First-principles data

According to ωB97X-D3(BJ), gaseous TaPhF4⁺ (doublet, cation of: tetrafluoro(phenyl)tantalum) has a r(Ta-C) (center to ligand) of 2.218 Å, a shortest Ta–F bond length (central atom to ligand) of 1.834 Å, a longest Ta–F distance from the central atom to a ligand of 1.873 Å, a smallest C–Ta–F bond angle of 82 degrees, a largest C–Ta–F bond angle of 119 degrees and a smallest ∠(F–Ta–F) of 94 degrees.
At the ωB97X-D3(BJ) level, gaseous Ta(iPr)Cl4⁻ (doublet, anion of: tetrachloro(isopropyl)tantalum) shows a r(Ta-C) (center to ligand) of 2.155 Å, a shortest Ta–Cl bond length (central atom to ligand) of 2.346 Å, a longest Ta–Cl distance from the central atom to a ligand of 2.423 Å, a smallest C–Ta–Cl bond angle of 89 degrees, a largest C–Ta–Cl bond angle of 119 degrees and a smallest ∠(Cl–Ta–Cl) of 89 degrees.
At the ωB97X-D3(BJ) level, the gas-phase insertion Ta(CH3)3Cl2 + SiH2 → Ta(SiH2CH3)(CH3)2Cl2 shows a separation in the product of the tantalum and carbon atoms whose bond was cleaved of 3.88 Å, a Mayer bond order of the broken Ta-C bond in the product of 0.00, an interatomic distance R(Ta-Si) of the newly created bond in the product of 2.62 Å, a Mayer bond index for the Ta-Si bond formed in the product of 0.99, an interatomic distance R(Si-C) of the newly created bond in the product of 1.88 Å and a Mayer bond index for the Si-C bond formed in the product of 1.11.
At the ωB97X-D3(BJ) level, the vapor-phase ligand metathesis of TaF5 with Al(C2H5)3 giving Ta(C2H5)F4 and Al(C2H5)2F shows a newly formed Ta–C bond distance in product 1 of 2.12 Å, a Ta-C Mayer BO (bond formed, product 1) of 1.08, a partial atomic charge (Hirshfeld) on Ta in product 1 of 0.92 e, an interatomic distance R(Al-F) of the newly created bond in the second product of 1.67 Å, a MBO of the newly formed Al–F bond in product 2 of 1.06 and a Hirshfeld charge of the aluminum atom in the second product of 0.63 e.
According to ωB97X-D3(BJ), the vapor-phase ligand metathesis of TaF5 with Al(CH3)3 giving Ta(CH3)F4 and Al(CH3)2F has a newly formed Ta–C bond distance in product 1 of 2.12 Å, a Ta-C Mayer BO (bond formed, product 1) of 1.10, a partial atomic charge (Hirshfeld) on Ta in product 1 of 0.94 e, an interatomic distance R(Al-F) of the newly created bond in the second product of 1.67 Å, a MBO of the newly formed Al–F bond in product 2 of 1.06 and a Hirshfeld charge of the aluminum atom in the second product of 0.65 e.
According to ωB97X-D3(BJ), gaseous Ta(iPr)Cl4 (name: tetrachloro(isopropyl)tantalum) has a r(Ta-C) (center to ligand) of 2.134 Å, a shortest Ta–Cl bond length (central atom to ligand) of 2.273 Å, a longest Ta–Cl distance from the central atom to a ligand of 2.323 Å, a smallest C–Ta–Cl bond angle of 88 degrees, a largest C–Ta–Cl bond angle of 119 degrees and a smallest ∠(Cl–Ta–Cl) of 89 degrees.
At the ωB97X-D3(BJ) level, the vapor-phase ligand metathesis of TaF5 with Zn(C2H5)2 giving Ta(C2H5)F4 and Zn(C2H5)F shows a newly formed Ta–C bond distance in product 1 of 2.12 Å, a Ta-C Mayer BO (bond formed, product 1) of 1.08, a partial atomic charge (Hirshfeld) on Ta in product 1 of 0.92 e, an interatomic distance R(Zn-F) of the newly created bond in the second product of 1.76 Å, a MBO of the newly formed Zn–F bond in product 2 of 0.79 and a Hirshfeld charge of the zinc atom in the second product of 0.56 e.
According to ωB97X-D3(BJ), gaseous TaMe3⁻ (doublet, anion of: trimethyltantalum) (remark: a ground state's spin is unsure) has a r(Ta-C) (center to ligand) of 2.194 Å, a smallest ∠(C–Ta–C) of 99 degrees and a maximum bond angle θ(C-Ta-C) of 131 degrees.